Computed values

Task: estimate the harmonic transition-state theory on RPBE//rev-vdW-DF2 result for the reaction Ru(CH2CHCHCH2)(PhEt)* + O* → Ru(cyclo[C(CHCH3)CHCHCHCHCH])(CH2CHCHCH2)* + OH* on Ru(0001) (PhEt: ethylbenzene) (remark: a bond is so stretched that an adsorbate may be little more than its pieces; the barrier may be too low, as DFT didn't follow the whole path; the barrier may be far too high, as the path may not begin at the reactant's lowest pose).
Answer: log10 of the forward rate coefficient in s⁻¹ per surface site at 200 °C, for unit coverages of the reactants -5.4, log10 of the forward rate coefficient in s⁻¹ per surface site at 300 °C, for unit coverages of the reactants -2.3 and log10 of the forward rate coefficient in s⁻¹ per surface site at 400 °C, for unit coverages of the reactants -0.1